Calculated properties

Crystal & Symmetry & Case & Theory & Result \\
\hline
SnSi7 & P-4m2 & +1.2% (001) biaxial strain & PBEsol & frequency of the lowest Γ-point optical mode (negative values denote imaginary frequencies) 72.72 cm^-1; isotropic average of the lattice thermal conductivity tensor at 300 K 36.49 W m⁻¹ K⁻¹; lattice thermal conductivity κ⊥ (normal to c) at 300 K 43.92 W m⁻¹ K⁻¹; lattice thermal conductivity parallel to c (300 K) 21.64 W m⁻¹ K⁻¹; κl,avg (300 K, no isotope scattering) 39.18 W m⁻¹ K⁻¹ \\
NaCP & Cc & - & r2SCAN & mean clamped-ion dielectric constant 3.402; n_avg (long-wavelength limit, mean over directions) 1.844 \\
orthorhombic yttrium indium oxide & - & - & MACE-MPA-0 (machine-learned potential) & K0 147 GPa \\
Mg5Hg2S6Se & Imm2 & - & PBEsol & volume per atom 23.8 Å³ per atom \\